formula, system, theory, remark, result
Rh(CH2CHCH2)(CH2CHCH)* on Rh(211), -, rev-vdW-DF2, this method missed its lab check, "E_form (ref. Rh(s), CH4(g), H2(g)) 3.90 eV"
amorphous SiO2 with 4.1 OH/nm², "tricarbonyl(trimethylenemethane)ruthenium adsorbed on a full inhibitor layer of butyl(dimethylamino)dimethylsilane (bound by SiMe2(nBu)(NMe2) + H* → SiC6H15* + C2H7N; 2.1 per nm²), less one molecule per cell,, slab cell with a surface area of 1.45 nm²", HSE06-D3(BJ)//r²SCAN+rVV10, not checked against measurements; one patch of a glass that a learned potential made; the slab has a lower form, "adsorption energy of the intact molecule, negative when bound -0.73 eV"
"Si(100)-(2×1), with one H on each dimer atom", "Sn atom (in C6H18N3Sn; bonded to 3 N, and to Si of the surface) of the adsorbed product of the step Si-H* + Sn(NMe2)4 → Si-Sn(NMe2)3* + HNMe2, coverage 0.85 per nm²", r²SCAN ΔSCF on r²SCAN+rVV10 geometries, not checked against measurements; the product may have lower forms, core-level Sn 3d5/2 binding-energy shift (relative to Sn bonded to 4 N in gaseous Sn(NMe2)4) -1.29 eV; initial-state part of the Sn 3d5/2 shift (relative to Sn bonded to 4 N in gaseous Sn(NMe2)4) 0.29 eV; final-state (screening) part of the Sn 3d5/2 shift (relative to Sn bonded to 4 N in gaseous Sn(NMe2)4) -1.58 eV
hydroxylated m-HfO2(-111) slab with 2.3 singly coordinated and 2.3 bridge-bonded OH groups per nm² of surface, "C atom (in C8H11O2Si; bonded to 3 H and O; one of 2 alike) of the adsorbed product of the step O-H* + SiPh(OMe)3 → O-SiPh(OMe)2* + MeOH, areal coverage of 0.76 per square nanometer", HSE06 ΔSCF on r²SCAN+rVV10 geometries, not checked against measurements; the product may have lower forms, core-level C 1s binding-energy shift (relative to C bonded to 3 H and O in gaseous SiPh(OMe)3) -1.16 eV